1. Ni1 V3 Zr2 (R-3m): r2SCAN (remark: the magnetic order is undecided) magnetization M 0.00 Bohr magnetons per atom
2. Ga1 P1 Se4 (I-4): r2SCAN magnetization M 0.00 Bohr magnetons per atom
3. CuAu-ordered copper aluminium diselenide: r2SCAN magnetization M 0.00 Bohr magnetons per atom
4. Hf1 O11 Ta2 Zr2 (Pnma): r2SCAN magnetization M 0.00 Bohr magnetons per atom
5. HfTi3N (Pmn21): r2SCAN magnetization M 0.00 Bohr magnetons per atom
6. Na2Ca3Br6Cl2 (R-3m): r2SCAN+rVV10 magnetization M 0.00 Bohr magnetons per atom
7. Co1 Hf1 Ta1 (P4/mbm): r2SCAN magnetization M 0.00 Bohr magnetons per atom
8. O8 Pb1 Pt6 (Pm-3): r2SCAN magnetization M 0.00 Bohr magnetons per atom